{"formula": "A-type Eu2O3", "sg": "P-3m1", "case": "on the lattice of Pr2O3", "xc": "DFT-r2SCAN", "maximum atom-resolved spin moment [μB]": 5.922}